hydrogen-passivated silicon (111) surface, reaction Si3H8(g) + H* → SiH3* + Si2H6(g) (exchange with a surface group; the molecule's Si atom gives one of its own H atoms to the leaving group, and takes the surface's) at a surface Si atom, A = 1.15 nm² per surface cell by transition-state theory on HSE06-D3(BJ)//r2SCAN+rVV10 (remark: not checked against measurements; a higher saddle may lie on the way) -> log10 of the rate constant in s⁻¹ from the adsorbed state at 800 °C 4.4, log10 of the rate constant in s⁻¹ from the adsorbed state at 1000 °C 5.7